Simulation summary

## Ni$_{4}$S [#114]
mBEEF results
remark: doubtful: it includes the strain energy of another functional's geometry
enthalpy of formation: -0.04 eV atom⁻¹

## ScOI [#12], (100) plane strained biaxially by -3%
rVV10 results
remark: doubtful: two programs disagree under rVV10
energy relative to the unstrained structure: 20.33 meV per atom

## Ti3AlN [Pm-3m], +2.4% uniaxial strain along [001]
GGA-PBEsol results
energy relative to the unstrained structure: 1.368 meV per atom
applied uniaxial stress (σ > 0 for tension): 2.404 GPa

## C$_{18}$H$_{10}$Te$_{2}$ [#14]
LDA results
V/N: 10.7 Å³/atom

## Rb8SeSTe2 [P2/m]
SCAN+rVV10 results
electron effective mass m*: 0.32 m_0

## perovskite SrFeO$_{3}$
PET-OMat-S (machine-learned potential) results
V/N: 11.9 Å³/atom

## TiSHCl [R3m], on the lattice of ZrSHCl
LDA (VWN) results
theoretical bandgap energy: 0.88 eV

## Ni$_{3}$Cu$_{2}$Zn$_{3}$ [#71], (001) plane strained biaxially by +3%
r²SCAN results
maximum distance from Ni to its first-shell neighbors: 2.949 Å
perpendicular strain ε$_{⊥}$ along the (001) normal: -1.962 %

## CrRhPtPd [#99]
r²SCAN results
V/N: 14.2 Å³/atom

## MnIrCoSn [#216]
GGA-PBEsol results
elastic stiffness constant C$_{12}$: 184.9 GPa
elastic stiffness constant C$_{44}$: 107.3 GPa
highest spin moment of any atom: 3.402 Bohr magnetons
isotropic Poisson ratio (VRH): 0.353
longitudinal wave speed c$_{L}$ in a polycrystal: 4.904 km/s
shear sound speed (polycrystalline): 2.338 km/s

## MoReS$_{2}$Te$_{2}$ [#44]
GGA-PBEsol results
V/N: 21.3 Å³/atom

## In2AlGa2P4As [Cm], +2.4% uniaxial strain along [100], other dimensions held
GGA-PBEsol results
directional harmonic mean hole mass ⟨1/m$_{h}$*⟩⁻¹: 0.169 m_0
energy relative to the unstrained structure: 5.363 meV per atom
applied uniaxial stress (σ > 0 for tension): 3.200 GPa

## Mn$_{2}$Pt$_{3}$Al [#99]
PET-OMat-S (machine-learned potential) results
lowest ω$_{opt}$(Γ) (< 0 if imaginary): 66.99 cm-1

## Zr$_{3}$Ta$_{4}$C$_{7}$ [#160]
MACE-MPA-0 (machine-learned potential) results
elastic stiffness constant C$_{44}$: 227.1 GPa
isotropic Poisson ratio (VRH): 0.238
longitudinal wave speed c$_{L}$ in a polycrystal: 7.519 km/s
shear sound speed (polycrystalline): 4.409 km/s
θ$_{D}$ from the mean sound velocity: 637.0 K

## CaAsP [Pna21]
mBEEF results
electron effective mass m*: 1.07 m_0

## alpha-AgGaO$_{2}$ [#166], (0001) plane strained biaxially by +1.5%
GGA-PBEsol results
electron effective mass m*: 0.32 m_0

## CsCN [Pmmn]
HSE06 results
theoretical bandgap energy: 6.48 eV

## RePtSe$_{2}$Te$_{2}$ [#164]
HSE06 results
remark: doubtful: it includes the strain energy of another functional's geometry
enthalpy of formation: -0.13 eV atom⁻¹

## Co$_{3}$Pt$_{2}$Cu [#12], (001) plane strained biaxially by -1.5%
r²SCAN results
theoretical bandgap energy: 0.00 eV

## Pt4SSe6Te [P3m1]
BEEF-vdW results
D(E) averaged from about 0.4 eV below to about 0.4 eV above E$_{F}$: 0.285 states/eV per atom

## ordered RhI$_{2.5}$Br$_{0.5}$ [#8]
rVV10 results
theoretical minimum direct energy gap: 0.889 eV

## CaCdZnSi$_{2}$ [#119]
HSE06 results
theoretical bandgap energy: 0.00 eV

## RuAl$_{5}$ [#123]
MS2 results
remark: doubtful
D(E) averaged from about 0.2 eV below to about 0.2 eV above E$_{F}$: 0.299 states/eV per atom

## Ti$_{4}$PtS$_{10}$ [#12], (001) plane strained biaxially by +2%
r²SCAN+rVV10 results
energy relative to the unstrained structure: 6.999 meV per atom
average in-plane stress (tensile positive): 3.038 GPa

## Ba$_{7}$Ga$_{3}$O$_{2}$ [#65]
SevenNet-l3i5 (machine-learned potential) results
enthalpy of formation: -1.02 eV atom⁻¹

## RbSiTe2 [I4/mcm]
PET-OMat-S (machine-learned potential) results
elastic stiffness constant C$_{11}$: 22.51 GPa
elastic stiffness constant C$_{12}$: 10.99 GPa
elastic stiffness constant C$_{13}$: 9.28 GPa
elastic stiffness constant C$_{33}$: 54.97 GPa
elastic stiffness constant C$_{44}$: 5.25 GPa

## SrAuNiBiSb [P4/nmm]
SG4 results
D(E) averaged from about 0.2 eV below to about 0.2 eV above E$_{F}$: 0.383 states/eV per atom

## Au6InSb [Pmm2], +1.5% uniaxial strain along [100]
PET-MAD-S 1.6 (machine-learned potential) results
remark: doubtful: it relaxed to a cell whose proportions differ from the given one's by over 8%
energy relative to the unstrained structure: 0.408 meV per atom
applied uniaxial stress (σ > 0 for tension): 0.435 GPa

## ordered Ga$_{0.875}$Al$_{0.125}$Te$_{0.375}$Se$_{0.625}$ [#156], (0001) plane strained biaxially by -1.5%
HSE06+D3(BJ) results
theoretical minimum direct energy gap: 1.663 eV

## LiHg$_{2}$TlTe$_{4}$ [#121]
r²SCAN results
directional harmonic mean hole mass ⟨1/m$_{h}$*⟩⁻¹: 0.152 m_0
arithmetic mean of the Voigt and Reuss shear moduli: 11.79 GPa
Young's modulus (Voigt–Reuss–Hill average): 31.34 GPa
elastic stiffness constant C$_{11}$: 38.95 GPa
elastic stiffness constant C$_{12}$: 25.68 GPa

## PbTiAs$_{2}$O$_{8}$ [#147]
optB86b-vdW results
directional harmonic mean hole mass ⟨1/m$_{h}$*⟩⁻¹: 2.735 m_0

## PbCl$_{2}$F$_{3}$I [#64], P = 0.5 GPa
HSE06+D3(BJ) results
remark: doubtful: this method may have relaxed the cell to another structure than the given one
V/N: 21.3 Å³/atom